Simulation summary

compound	symmetry	system	experiment	method	remark	result
AlSiTi	P-62m	-	-	DFT-PBEsol	-	second-order elastic constant C33 185.9 GPa; second-order elastic constant C44 62.98 GPa; Poisson's ratio (Hill) 0.345; longitudinal sound velocity vl (polycrystalline) 7.091 km s⁻¹; transverse wave speed cT in a polycrystalline solid 3.451 km s⁻¹; elastic-constant Debye temperature TD 470.2 K
AlCTi	P4/nmm	-	-	PET-MAD-S 1.6 (machine-learned potential)	without LO-TO splitting	ω_max(Γ) 766 1/cm
O8PbSnSrTi2	Cm	-	-	r2SCAN-L	-	atomic volume 14.2 Å^3/atom
AsCuO4Pb	P-1	-	-	DFT (r2SCAN)	-	lowest ω_opt(Γ) (< 0 if imaginary) 50.32 1/cm; ⟨ε∞⟩ 4.292; polarization-averaged long-wavelength refractive index 2.072
AsCl5Fr2	I4mm	-	-	hybrid DFT (HSE06)	-	theoretical minimum direct band gap 4.349 eV
ordered K0.5Na0.5CuBr2	I222	-	-	DFT-PBEsol	-	transverse wave speed cT in a polycrystalline solid 1.064 km s⁻¹; elastic-constant Debye temperature TD 116.6 K
NiOZr3	Cmcm	+1.5% biaxial strain in the (010) plane	-	DFT (r2SCAN)	without LO-TO splitting	ω_max(Γ) 411 1/cm
macedonite (O3PbTi)	-	+1% biaxial strain in the (110) plane	unstrained O3PbTi (P4mm): thermal conductivity = 2 W/(m K) (single crystal)	DFT (r2SCAN)	-	lowest ω_opt(Γ) (< 0 if imaginary) 95.26 1/cm; in-plane (⊥ c) lattice thermal conductivity at 300 K 5.970 W/mK
MoPd3	R-3m	-	-	OFR2	-	mean density of states in a window of roughly ±0.2 eV centred on EF 0.995 states/eV per atom; Fermi velocity averaged over the Fermi surface 4.023 10⁵ m/s
InGa3As3N	Pm	+3.6% uniaxial strain along [001]	-	N12	-	atomic volume 20.8 Å^3/atom
Al5C3N	P6_3mc	-	-	DFT (LDA)	doubtful: it includes the strain energy of another functional's geometry	E_form -0.43 eV per atom
BiCoS	Pmn2_1	+2.25% biaxial strain in the (010) plane	-	SevenNet-l3i5 (machine-learned potential)	-	atomic volume 18.8 Å^3/atom
Pd3In2S2	R-3m	-	-	MS-B86bl	doubtful: it includes the strain energy of another functional's geometry	E_form -0.43 eV per atom
CaCoLa2Ni	Pm	-	-	DFT (LDA)	doubtful: it includes the strain energy of another functional's geometry	alloy formation enthalpy from the Cmmm parent compounds CaLa2Ni2 and CaLa2Co2 -2.633 meV per atom
AlLaS2	Pmn2_1	-	-	PET-OMat-S (machine-learned potential)	-	polycrystalline shear modulus in the Voigt-Reuss-Hill approximation 36.29 GPa; aggregate Young's modulus Y (VRH) 87.35 GPa; maximum phonon frequency at Γ (simulation cell) 384.5 1/cm; Poisson's ratio (Hill) 0.203; longitudinal sound velocity vl (polycrystalline) 4.723 km s⁻¹; transverse wave speed cT in a polycrystalline solid 2.881 km s⁻¹
AgAsCsK	Ama2	-	-	DFT-PBEsol	-	longitudinal sound velocity vl (polycrystalline) 2.575 km s⁻¹; transverse wave speed cT in a polycrystalline solid 1.297 km s⁻¹; elastic-constant Debye temperature TD 135.8 K
F6SrV	R-3m	on the lattice of BaVF6	-	hybrid DFT (HSE06)	-	lowest ω_opt(Γ) (< 0 if imaginary) -637.2 1/cm
ReRh2	Cmcm	at 2.5 GPa	-	PET-OMat-S (machine-learned potential)	without LO-TO splitting	ω_max(Γ) 259 1/cm
AgHf2Pd	P4/mmm	-	-	rev-vdW-DF2	without LO-TO splitting	ω_max(Γ) 134 1/cm
Hf2RuAu	Fm-3m	on the lattice of Hf2RuCu	-	DFT (r2SCAN)	-	mean density of states in a window of roughly ±0.2 eV centred on EF 0.689 states/eV per atom; Fermi velocity averaged over the Fermi surface 5.395 10⁵ m/s
SSe2Y2	Immm	-1.5% biaxial strain in the (100) plane	-	MVS	-	theoretical band gap 1.75 eV
Cd3HgS7Zn3	R3m	-	-	DFT (r2SCAN)	-	E_form -0.78 eV per atom
Ta2Ni	Fmmm	-	-	hybrid DFT (HSE06)	-	mean density of states in a window of roughly ±0.2 eV centred on EF 0.701 states/eV per atom; Fermi velocity averaged over the Fermi surface 4.761 10⁵ m/s
ordered Cd0.75Hg0.25S0.25Se0.75	Amm2	-	-	MACE-MPA-0 (machine-learned potential)	-	atomic volume 29.5 Å^3/atom
ZrPt2S2Te4	P3m1	+2.25% biaxial strain in the (0001) plane, other dimensions held	-	r2SCAN+rVV10+SOC	-	mean density of states in a window of roughly ±0.2 eV centred on EF 0.439 states/eV per atom; total energy per atom referenced to zero strain 12.06 meV per atom; mean in-plane stress σ∥ (positive = tensile) 3.343 GPa
AgTlSiSe4	I-4	-	-	DFT-PBEsol	-	second-order elastic constant C13 24.51 GPa; second-order elastic constant C33 44.02 GPa; second-order elastic constant C44 20.99 GPa; Poisson's ratio (Hill) 0.277; longitudinal sound velocity vl (polycrystalline) 3.030 km s⁻¹; transverse wave speed cT in a polycrystalline solid 1.684 km s⁻¹
4H-CSi	-	+3% biaxial strain in the (10-10) plane, other dimensions held	unstrained CSi (cubic, F-43m): smallest direct gap = 6.0 eV (300 K)	MN12-SX	-	theoretical minimum direct band gap 4.305 eV
ordered Hf1.5Ti0.5Rh	P4mm	-1.5% biaxial strain in the (001) plane	-	TASK	-	mean density of states in a window of roughly ±0.2 eV centred on EF 0.547 states/eV per atom
ordered In0.5Ga0.5VO4	C2/m	-	-	DFT-PBEsol	-	theoretical band gap 3.13 eV
Al2MgSrZn	I-4m2	-	-	DFT-PBEsol	without LO-TO splitting	ω_max(Γ) 325 1/cm
WCo2	Fd-3m	on the lattice of TaCo2	-	PBEsol+SOC	-	magnetic moment per atom 0.56 μB/atom
AgLiS	F-43m	-	-	MACE-MPA-0 (machine-learned potential)	-	atomic volume 18.5 Å^3/atom